We ran r2SCAN on tetragonal NbSbZr [No. 139] and found that its luminous transmittance in daylight (200 nm film) is 0.00 %, its localised surface plasmon Q factor (−ε_1/ε_2) for 555 nm light is 0.00, its reflectivity R(λ = 555 nm) is 54 % and its variation of reflectance R with polarisation at 555 nm is 1 points.